Simulation summary

Formula & Space group & Method & Remark & ω$_{TO}$(Γ) [cm-1] & measured \\
\hline
alpha-KHF$_{2}$ & I4/mcm & r²SCAN & the highest polar mode's & 1464 & - \\
chalcopyrite AgGaS$_{2}$ & I$\bar{4}$2d & HSEsol & the highest polar mode's & 372 & - \\
spinel ZnCo$_{2}$O$_{4}$ & - & PBE & the highest polar mode's & 611 & - \\
La$_{2}$Hf$_{2}$O$_{7}$ pyrochlore & - & HSEsol & the highest polar mode's & 512 & - \\
rock-salt EuSe & - & LDA & - & 160 & zone-centre TO phonon = 127.8 cm⁻¹ (cubic, 300 K, IR measurement) \\
α-KLuW$_{2}$O$_{8}$ & - & r²SCANh & the highest polar mode's & 946 & - \\
cubic NaI & Fm$\bar{3}$m & PBE0 & - & 108 & zone-centre TO phonon = 117 cm⁻¹ (infrared reflectivity oscillator fit) \\
rock-salt SrSe & Fm$\bar{3}$m & OFR2 & - & 139 & zone-centre TO phonon = 141 cm⁻¹ \\
perovskite KCoF$_{3}$ & Pm$\bar{3}$m & RPBE & the highest polar mode's & 199 & - \\
manganese tungstate & P2/c, No. 13 & HSEsol & the highest polar mode's & 885 & - \\
brucite (Mg(OH)$_{2}$) & - & PBEsol & the highest polar mode's & 3675 & - \\
orthorhombic ZrSnS$_{3}$ & Pnma & r²SCAN+D3 & the highest polar mode's & 338 & - \\
cubic AlN & F$\bar{4}$3m & r²SCAN+D4 & - & 671 & zone-centre TO phonon = 655 cm⁻¹ (zincblende) \\
cubic AlSb & - & r²SCAN0 & - & 324 & zone-centre TO phonon = 318 cm⁻¹ (ZnS structure, infrared reflectivity oscillator fit) \\
sulvanite Cu3VS4 & P-43m & r²SCAN & the highest polar mode's & 452 & - \\
rock-salt SrS & Fm-3m & r²SCAN-L & - & 188 & zone-centre TO phonon = 185 cm⁻¹ \\